Calculated properties

At the DD-PBE0 on HSE06 geometries level, Zr on Si's site next to interstitial K in α-quartz SiO2 (P3221) (charge 0, spin 1/2, about C1 symmetry, nucleus: K with 8 O at 2.43 to 3.04 Å, part of the defect, 3.22 Å from the atom with the most spin) (remark: this charge is never the stable one) shows an eQV_zz/h for the potassium-39 nucleus of -5.07 MHz and a Voronoi spin population of the atom of 0.008 electrons.